Computed values

| Formula | System | Method | Remark | Effective correlation energy U (negative for negative-U behavior), charge state +1 [eV] |
|---|---|---|---|---|
| Ga on As's site near the interface of Al2O3 on cation-terminated In0.5Ga0.5As(001) | 7.9 Å into the In0.5Ga0.5As from interface 2, the lower cation-terminated (001) face of In0.5Ga0.5As against Al2O3, at a site bonded to 2 Ga + 2 In | HISS | one site in one model; not converged with the cell's size; the same calculation in HSE06 missed its lab check | 0.35 |